DFT results

A slab model of the (110) surface of RuAl (≈12 Å thick, Al → Ti substitution at the outermost Al sites) was studied in rev-vdW-DF2, where its E_vac − EF equals 5.01 eV.
the (001) monoclinic ordered Hf₀.₅Ti₀.₅Si₂ surface (C2/m) (12.8 Å slab) was studied in PBEsol, where its E_vac − EF equals 4.75 eV.
the (001) MoSi2-type AlAu₂ surface (8.8 Å slab) was studied in r2SCAN, where its E_vac − EF equals 4.69 eV.
the (100) orthorhombic Sr₂CuO₃ surface (Immm) (5.3 Å slab) was studied in PBEsol, where its E_vac − EF equals 2.25 eV.
Within PBE, a slab model of the (001) surface of HfC (≈12 Å thick, Hf → Ti substitution at the outermost Hf sites) is found to have an E_vac − EF of 4.81 eV.
Within PBEsol, the (110) surface of Fe2PtNi (Pmmm) (4.2 Å film) is found to have an E_vac − EF of 4.97 eV.
Within PBEsol, the (001) CrB-type ScSi surface (10.9 Å slab) is found to have an E_vac − EF of 3.75 eV.
Br at the Te position in a sheet of MoSTe (substituted fraction x = 1/12) was studied in LDA (remark: doubtful), where its E_vac − EF equals 4.92 eV.